Calculations on the (C_O–Cl_O) defect complex in m-ZrO₂ (O site (3 × Zr, 2.05–2.16 Å), q = +3) with r2SCAN meta-GGA (remark: such values missed their lab check) yield an initial-state O 1s BE shift vs. pristine bulk (one atom, 3.9 Å from defect center) of 0.31 eV, an initial-state O 1s BE shift vs. pristine bulk (one atom, 4.0 Å from defect center) of 0.72 eV, an initial-state O 1s BE shift vs. pristine bulk (one atom, 4.1 Å from defect center) of 0.31 eV and an initial-state O 1s BE shift vs. pristine bulk (one atom, 6.2 Å from defect center) of 0.67 eV.
With ωB97M-V//r²SCAN+rVV10, we obtain for Hf(NMe2)4 adsorbed on GaN(10-10), with one OH on each top Ga and one H on each top N (molecular adsorption, coverage 1.01 nm⁻²) (remark: not checked against measurements; at best metastable, as a reacted form is lower in r2SCAN+rVV10) an adsorption energy, defined as E(adsorbate/surface) − E(surface) − E(free adsorbate) of -1.52 eV.